Calculated properties

crystal  symmetry  theory  result
monoclinic MnGaPa<sub>2</sub>O<sub>8</sub>  C2/m  r²SCAN shifted to the HSE06 gap  direct-transition absorption onset at α = 1 × 10⁴ cm⁻¹ 3.68 eV; calculated absorption onset energy minus bandgap 0.28 eV; direct-transition absorption onset at α = 10 × 10⁴ cm⁻¹ 4.79 eV; coefficient of direct absorption for 589 nm light 0.00 per μm; photovoltaic efficiency limit of a 0.5 μm film from direct optical transitions 0.7 %
orthorhombic Y<sub>2</sub>Ni<sub>2</sub>Al  Immm  r²SCAN  bulk elastic modulus 96 GPa
Fe3OF5  C2/m  r²SCAN+U  Fe–O nearest-neighbor distance 1.91 Å; Fe–F nearest-neighbor distance 1.96 Å
monoclinic Na<sub>2</sub>CuF<sub>4</sub>  P2<sub>1</sub>/c  r²SCAN+U  principal EFG component V<sub>zz</sub> at the Na site -0.72 ×10²¹ V/m²; sodium electric field gradient (EFG) asymmetry parameter 0.27; Na quadrupolar coupling constant C<sub>Q</sub> (absolute value) 1.82 MHz; highest-frequency Na NQR line 0.921 MHz; principal EFG component V<sub>zz</sub> at the Cu site -21.5 ×10²¹ V/m²; copper electric field gradient (EFG) asymmetry parameter 0.15
hexagonal Y<sub>3</sub>Mg<sub>3</sub>IrCuAl  P-6  r²SCAN  elastic modulus c<sub>11</sub> 92.3 GPa; elastic modulus c<sub>12</sub> 40.7 GPa; elastic modulus c<sub>13</sub> 59.7 GPa; elastic modulus c<sub>33</sub> 98.5 GPa; elastic modulus c<sub>44</sub> 48.4 GPa
Y2Pt6CuB  R-3m  r²SCAN  Drude plasma energy ħΩ_p 3.65 eV; rms Fermi velocity ⟨v_F²⟩^(1/2) 4.85 ×10⁵ m/s; ρλ 18.7 ×10⁻¹⁶ Ω m²; lowest plasma frequency ω<sub>p</sub> 3.10 eV; plasma frequency along the direction where it is highest 3.89 eV; product of resistivity and electron mean free path along the most favourable axis 16.1 ×10⁻¹⁶ Ω m²
orthorhombic Na<sub>2</sub>FeS<sub>2</sub>  Ibam  r²SCAN  principal EFG component V<sub>zz</sub> at the S site -2.53 ×10²¹ V/m²; sulfur electric field gradient (EFG) asymmetry parameter 0.41; S quadrupolar coupling constant C<sub>Q</sub> (absolute value) 4.25 MHz; highest-frequency S NQR line 2.18 MHz
trigonal PtCuZn  P3m1  r²SCAN  optical absorption per unit volume of a small spherical particle in water between 400 and 700 nm 20 μm²/μm³; optical absorption per unit volume of a small spherical particle in water between 700 and 1350 nm 5.7 μm²/μm³